Simulation summary

1. substitutional Cl at the O site in low-density amorphous InGaZnO4 (ρ = 5.24 g/cm³), for EF at the conduction band minimum and ½Cl2 and ½O2 reservoirs, at the oxygen site formerly bound to gallium at 1.86 and 1.90 Å and zinc at 2.03 and 2.27 Å: hybrid DFT (HSE06) (remark: a learned potential made the glass; not checked against measurements; one site in one model) ΔEf (charge +1) 2.15 eV
2. SiH3(NMe2) adsorbed on amorphous SiO2 with 4.1 F per nm², not dissociated, surface concentration 0.69E14 cm-2: RPBE-D3//r2SCAN+rVV10 (remark: not checked against measurements; one small patch, and a learned potential made the glass; the surface is metastable, as it has a lower form) adsorption energy (negative if bound) -0.48 eV
3. a-HfO2 (6.7 OH/nm²), CF3C2H4SH adsorbed, 1.19 nm² periodic slab, gas held at 10 Pa: transition-state theory on rev-vdW-DF2//r2SCAN+rVV10 (remark: not checked against measurements; one patch of a glass that a learned potential made) log₁₀ of the equilibrium fractional surface coverage of the undissociated molecule at 250 °C, reactions excluded -6.6
4. BOC(CH3)(CHC(CH3)(O)) adsorbed on Mo(321): r2SCAN+rVV10//rev-vdW-DF2 (remark: the same calculation in rev-vdW-DF2 missed its lab check; some starts fell apart, so it may be short-lived) reaction energy of formation from gaseous BH3, H2O, CH4 and H2 1.10 eV
5. otherwise Br-terminated Si(001)-(2×1), reaction SiH2Cl2(g) → SiHCl2* + H* (dissociative adsorption) at the two atoms of one dimer (bare Si and bare Si), surface cell area 2.36 nm²: HSE06-D3(BJ)//r2SCAN+rVV10 (remark: not checked against measurements) adsorption energy before reaction (negative if bound) -0.86 eV, reaction energy ΔE, separated reactants → product -2.37 eV
6. gaseous AsHI, name: hydridoiodoarsenic: r2SCAN-D4//ωB97X-D3(BJ) (remark: not checked against measurements) vertical IP 8.59 eV, adiabatic ionization potential 8.58 eV, adiabatic electron affinity 1.61 eV
7. fcc Cu(110) with a single Si adatom per supercell, surface unit cell of area 108 Å²: r2SCAN + Boltzmann transport (remark: this method missed its lab check) diffuse scattering fraction 1 - p (0 for specular scattering) 0.450, resistivity increase due to surface scattering times film thickness, per surface, for thick films, averaged over the direction of current flow 5.93 μΩ cm nm, surface-scattering contribution to the resistivity–thickness product per surface, thick-film limit, current along [1-10] 5.20 μΩ cm nm, surface-scattering contribution to the resistivity–thickness product per surface, thick-film limit, current along [001] 6.66 μΩ cm nm, diffuse electron scattering cross section per defect 37.0 Å², defect-induced increase in the resistivity-thickness product, scaled to a defect density of 1 nm⁻² 4.86 μΩ cm nm
8. (1,3-cyclohexadiene)(methylcyclopentadienyl)iridium adsorbed on hydroxylated α-Al2O3(0001), with 15.3 bridging OH per nm², not dissociated, surface concentration 0.73E14 cm-2: rev-vdW-DF2//r2SCAN+rVV10 (remark: not checked against measurements) adsorption energy (negative if bound) -0.76 eV
9. a 3-atom Ir cluster on TiN(111), with a full layer of O in the places of the next N: r2SCAN+rVV10 (remark: an idealized termination; this method missed its lab check; reactions weren't searched for, so a lower one may exist) relative energy of the surface-bond-cleaving geometry versus the lowest-lying intact geometry -0.55 eV
10. the reaction RuCl3* → RuCl2* + Cl* on Ru(0001): harmonic transition-state theory on optB88-vdW//rev-vdW-DF2 (remark: the same calculation in rev-vdW-DF2 missed its lab check on barriers; no saddle, as the path falls straight to the products) 200 °C forward rate constant, log10(k/s⁻¹) 13.0, 300 °C forward rate constant, log10(k/s⁻¹) 12.9, 400 °C forward rate constant, log10(k/s⁻¹) 12.8, log10 kb (s⁻¹ per site, unit coverages) at 300 °C 6.4
11. tetragonal Ir1 Si3 Y1 (I4mm, tetragonal), r²SCAN geometry: DFT-PBEsol a-axis ρ₀λ figure of merit in the constant-mean-free-path approximation 20.8 ×10⁻¹⁶ Ω m², (ρ₀λ)_c, constant mean free path 19.1 ×10⁻¹⁶ Ω m², ρλ (constant λ, from direction-averaged σ) 20.2 ×10⁻¹⁶ Ω m²
12. hydroxylated monoclinic ZrO2(-111), with 4.5 bridging OH per nm², surface Zr atom (bonded to 6 O, and to N of the adsorbate; 1.2 Å below the adsorbate-free surface's top heavy atom) beside the adsorbed product of the step O-Hf(C5H5)(NMe2)2* + H2O → O-Hf(C5H5)(NMe2)(OH)* + HNMe2 (earlier: HfCp(NMe2)3 binds at O-H and loses NMe2 as HNMe2), coverage 0.75 per nm²: r2SCAN on r2SCAN+rVV10 geometries (remark: the product may have lower forms) ground-state q_Bader(Zr) 2.65 e, Bader charge on Zr in the core-hole state, including the charge of the hole 2.67 e